1. Pt2MnGa [Fm-3m], on the lattice of Co2MnGa: DFT (PBE) calculated band gap 0.00 eV
2. Y<sub>3</sub>TlZnP<sub>4</sub> [P-43m], +1.6% (001) biaxial strain, out-of-plane dimension fixed: HSE06@PBE calculated band gap 1.56 eV
3. Ta<sub>2</sub>WCo<sub>9</sub> [R3m], uniaxial strain ∥ [0001]: -0.75%: vdW-DF-cx calculated band gap 0.00 eV
4. InBNSb [P3m1], (0001) biaxial strain, ε = -1.2%: r2SCAN meta-GGA calculated band gap 0.00 eV